Simulation summary

Compound & Symmetry & Case & Functional & Remark & Result \\
\hline
initially bare amorphous InGaZnO4, after replacing 7.7 O per nm² by 2 Cl each & - & removal of one surface atom as ZnCl2(g), 1.16 nm² cell & r2SCAN+rVV10 & not checked against measurements; a rebuilt layer, which a real surface needn't reach; an upper bound; one patch of a glass that a learned potential made & removal energy of the most easily removed site found, with surface species providing any ligands 1.66 eV \\
w-AlN & - & Be$_\text{Al}$-Be$_\text{Al}$ complex, charge -1, spin 1/2, about Cs symmetry, nucleus: N with 1 Be at 1.73 Å and 3 Al at 1.88 to 1.90 Å, 3.29 Å from the atom with the most spin, mean of 2 alike & r2SCAN on HSE06 geometries & in a test radical the isotropic part was over 25% off the all-electron value & ¹⁴N Fermi contact hyperfine constant 2.68 MHz; ¹⁴N anisotropic hyperfine constant b (A∥ = a + 2b) 1.25 MHz \\
amorphous In-Ga-Zn oxide (In:Ga:Zn = 1:1:2) & - & O atom (bonded to 2 In and 2 Zn; 2.65 Å from the defect) at interstitial H (charge +1; as a hydroxyl; nearest metals Ga at 2.5 Å, Zn at 2.6 Å, Ga at 2.7 Å, In at 2.7 Å and In at 2.8 Å) & LAK on r2SCAN geometries & such values missed their lab check; a learned potential made the glass; includes a lasting rearrangement of the glass & C_Q(¹⁷O) 1.64 MHz \\
Ce_Sn-doped Zn$_2$SnO$_4$ (P$_{4122}$) at 25% site fraction, 3.1×10²¹ Ce/cm³ & - & periodic neutral impurities, r2SCAN lattice of the undoped host, spin-orbit coupling neglected & LAK on r2SCAN geometries & not checked against measurements & theoretical mean energy of the in-gap dopant band (VBM = 0) 2.36 eV; theoretical minimum energy E$_{min}$ of the impurity-derived gap states (vs. VBM) 2.35 eV; theoretical in-gap impurity band maximum above the valence band edge 2.37 eV; degree of filling of the impurity band in the forbidden gap 0.0 %; Ce-projected weight of the in-gap impurity band 99 %; weight on the first coordination shell of Ce of the impurity band (IB) within the bandgap 0.0 % \\
HfHCpCl adsorbed on Hf/N-terminated HfN(100) & - & - & rev-vdW-DF2 & - & closest Hf(ads)–N(surf) contact 2.21 Å; shortest Hf_ads–Hf_surf distance 3.15 Å; closest C(ads)–Hf(surf) contact 2.81 Å; closest Cl(ads)–Hf(surf) contact 2.63 Å; closest H(ads)–Hf(surf) contact 2.01 Å; maximum Hf–C bond distance in the adsorbate 2.52 Å \\
a-In-Zn-O (cation ratio In:Zn = 1:3) & - & O atom (neighbours Zn at 1.93 Å (which has 4 O), Zn at 1.97 Å (4 O), Zn at 1.98 Å (4 O), Zn at 2.40 Å (4 O); 2.7 Å from the defect) at an O vacancy holding one H (charge +1; as H on metal; the missing O was bonded to 4 Zn; nearest metals Zn at 1.9 Å, Zn at 2.0 Å, Zn at 2.0 Å, Zn at 3.0 Å and Zn at 3.5 Å) & LAK on r2SCAN geometries & such values missed their lab check; a learned potential made the glass & C_Q(¹⁷O) 2.34 MHz; asymmetry parameter of the nuclear quadrupole interaction 0.63 \\
(0001) face of bare cobalt & - & ordered monolayer of the alkyne C12H5F17 (R-C≡CH → RCC* + ½ H2, R = 1H,1H,2H,2H-perfluorodecyl) & rev-vdW-DF2 & this kind of calculation missed its lab check & surface coverage that minimizes the energy per molecule (out of 2.72, 3.17 and 3.81) 2.72 molecules/nm² \\
an SnS-type monolayer of SnGeSSe (Ge and S above, Sn and Se below) & - & relaxed from a polar start & r2SCAN+rVV10 & not checked against measurements & mean effective charge of a metal cation over its polar off-centre shift 4.2 e \\
gas-phase reaction RhCl3 + PH3 → Rh(PH2)Cl2 + HCl & - & - & ωB97X-D3(BJ) & a ground state's spin is unsure & entropy change from separated reactants to the transition state on the singlet potential energy surface at 298 K and 1 bar -153.1 J/(mol K); ΔE$_{ZPE}$ (singlet TS minus separated reactants) 0.2 kJ mol⁻¹ \\
non-crystalline In–Ga–Zn oxide with [In]:[Ga]:[Zn] = 3:2:1 & - & Zn atom (with a share of the trapped electrons; neighbours O at 1.94, 2.00 and 2.19 Å; nearest metal Ga at 2.53 Å; 1.48 Å from the defect) at an O vacancy (charge 0; the missing O was bonded to 1 In, 1 Ga and 1 Zn; nearest metals Zn at 1.5 Å, Ga at 1.7 Å, In at 2.5 Å, In at 3.1 Å and Ga at 3.4 Å) & HSE06 on r2SCAN geometries & such values missed their lab check; a learned potential made the glass & zinc-67 quadrupolar coupling C_Q 25.4 MHz; asymmetry parameter of the nuclear quadrupole interaction 0.77 \\
rutile TiO$_2$ & P4$_2$/mnm & Pd$_\text{Ti}$ center, net charge 0 e & DFT-r2SCAN & such values missed their lab check & initial-state E$_B$(defective) − E$_B$(pristine) for O 1s, averaged over 6 atoms 2.0 Å from the defect center 0.39 eV; initial-state E$_B$(defective) − E$_B$(pristine) for O 1s, averaged over 4 atoms 3.5 Å from the defect center -0.02 eV; initial-state E$_B$(defective) − E$_B$(pristine) for O 1s, averaged over 3 atoms 3.6 Å from the defect center -0.04 eV \\
tetragonal ZrSiO$_4$ & I4$_1$/amd & Ag$_\text{i}$ center & r2SCAN with HSE06 band edges & a lower state may be missing; the carriers may be the host's own; such peaks were too low in GaN & luminescence peak if a centre of charge +2 captures an electron radiatively 3.88 eV \\
lone gallium atom on a free-standing one-layer 1H-WSe$_2$ membrane with a small pore of two neighbouring missing Se columns & - & - & rev-vdW-DF2 on r2SCAN+rVV10 geometries & the same calculation in r2SCAN+rVV10 missed its lab check & binding strength at the deepest site, measured from the isolated atom (positive if bound) 2.21 eV; saddle-point energy for permeation relative to the free atom -1.42 eV; energy relative to an adatom on the pristine sheet at its deepest site -1.25 eV; energy at the through-sheet saddle point with respect to an adatom on the defect-free sheet -0.46 eV \\
slab of Pca2_1 Hf$_{0.5}$Zr$_{0.5}$O$_2$(001) in contact on both sides with the Si face of short-circuited CoSi$_2$(001) electrodes & - & 8 cation planes thick, ordered alloy, fluorite-type CoSi2 strained to fit the film, abrupt single-domain model, polarization counted from cubic fluorite, with 1/2 H added for each outermost cation at its top interface, polarized away from the top interface & HSE06 band edges on the r2SCAN+rVV10 line-up & this method missed its lab check; the electrode is strained by up to 5.1% & n-type SBH (polarization away from the interface) 1.81 eV; electron injection barrier at the electrode to which the polarization points 1.95 eV; p-type Schottky barrier with polarisation pointing away from the interface 3.93 eV; hole Schottky barrier height with polarization pointing toward the interface 3.79 eV \\
HfO$_2$:S in the polar Pca21 orthorhombic phase, 1.56% anion-site substitution & - & zero stress, Hf$_{32}$O$_{63}$S supercell, homogeneous polarization switching via the tetragonal phase & r2SCAN+rVV10 & this method missed its lab check; the tetragonal structure is no minimum here, so the path may pass by others; real films switch at far lower fields & intrinsic E$_c$ from the steepest slope of the path (forward) 17.4 MV/cm; ideal coercive field from the steepest point of the switching energy profile, backward 17.3 MV/cm \\
Ru(0001), with a quarter layer of O in hcp hollows (2×2) & - & band of the symmetric C-H stretch of CH3 bonded to Al (one mode per cell) at the reacting site after the step AlMe3 → AlMe2* + Me*, lateral cell size 1.0 nm² & rev-vdW-DF2 & such values missed their lab check in r2SCAN+rVV10; the product may have lower forms & harmonic frequency 2926 cm^-1 \\
6-cation-layer free-standing (10$\bar{1}$0) slab of hexagonal wurtzite GaN (P63mc) & - & 2×1 cell, bare, 1 Al_Ga per 33 Å² cell, dopants in the outermost cation layer & one-shot HSE06 on r2SCAN+rVV10 orbitals and geometries & the same calculation in r2SCAN+rVV10 missed its lab check & E(Al in the given layer) − E(Al at the film center) -0.078 eV per Al \\
(001)-oriented tetragonal BaTiO$_3$ film (P4mm) sandwiched between shorted oxygen-terminated RuO$_2$(110) electrodes & - & 11 cation planes thick, ending in TiO2, rutile RuO2 strained to fit the film, abrupt single-domain model, polarity named as it started, at the interface that the polarization points away from & r2SCAN+rVV10 & not checked against measurements; the film didn't stay uniform, so its phase and any polarization are only the starting ones & number of contacts per unit area between film Ti and electrode Ru atoms 12.7 per nm²; shortest Ti(film)–Ru(electrode) distance 3.28 Å; ⟨d⟩ of Ti(film)–Ru(electrode) contacts 3.39 Å \\
CH$_2$CHCCH(ads) → CHCHCCH(ads) + H(ads) on Al-terminated NiAl(100) & - & - & harmonic transition-state theory on rev-vdW-DF2 & this method missed its lab check on barriers & log10(k$_f$/s⁻¹) at 200 °C 2.6; log10(k$_f$/s⁻¹) at 300 °C 4.5; log10(k$_f$/s⁻¹) at 400 °C 5.9; log₁₀(k_−1/s⁻¹), reverse step, per site with θ = 1 for each reacting adsorbate, T = 300 °C 3.6; log10 of the reaction probability per gas-surface collision at 300 °C 0.0 \\
cubic TiC & Fm$\bar{3}$m & vacancy-assisted Be migration, substituting for Ti, as a complex with a vacant Ti site & optB86b-vdW on r2SCAN geometries & the same calculation in r2SCAN missed its lab check; a lower path may be missing; may be too low, as another hop didn't converge & diffusion activation energy at constant vacancy concentration 3.32 eV \\
α-Al2O3 & R-3c & Ca on Al's site next to F on O's site, charge -1, spin 1/2, about C1 symmetry, nucleus: Al with 5 O at 1.81 to 2.04 Å, 2.72 Å from the atom with the most spin & DD-PBE0 on HSE06 geometries & this charge is never the stable one & ²⁷Al nuclear quadrupole coupling constant (NQCC) -5.11 MHz; atomic spin population (Voronoi partitioning) 0.080 electrons \\
rock-salt BaO with 1 Ca for Ba in 16 formula units & - & stress-free, space group R3m, pseudocubic axes a ≤ b ≤ c, single domain at 0 K and fixed strain & r2SCAN+rVV10 with PBEsol's Born charges and ε∞ & this method missed its lab check; a very soft mode makes the permittivity uncertain along one axis; the cell is polar, so this may be a frozen ferroelectric's response & orientationally averaged static dielectric constant 94.8; static dielectric constant ε$_0$ in the a direction 94.8; static permittivity ε$_b$ 94.8; ε$_c$(0) 94.8 \\
an O vacancy with added H near the interface of amorphous Al2O3 on amorphous InGaZnO4 & - & 2.0 Å into the amorphous Al2O3 from interface 1 & DFT-r2SCAN & one site in one model; the defect moves or rebonds away from this site; a lower structure may be missing; the passivant doesn't stay bonded at the defect; binding against interstitial H probably comes from the glass's unlike sites, not an attraction; includes a wider rearrangement of the stack; its depth differs with its charge; not checked against measurements & E$_b$(H) referenced to H interstitial 5.2 Å inside a-Al$_2$O$_3$, bound > 0, E$_F$ = midgap of a-InGaZnO$_4$ 0.36 eV \\
pre-reactive complex for the protonolysis reaction YCl$_3$ + H$_2$O$_2$ → Y(OOH)Cl$_2$ + HCl in the gas phase & - & multiplicity = 1 & r2SCAN-D4//ωB97X-D3(BJ) & not checked against measurements & H$_{rel}$ (298 K, separated reactants as zero) -113.8 kJ mol⁻¹ \\